Computed values

compound; space group; case; method; lowest ω_opt(Γ) (< 0 if imaginary) [cm-1]
Be3La2P4; P-6m2; -0.75% biaxial strain in the (0001) plane; AM05; -43.02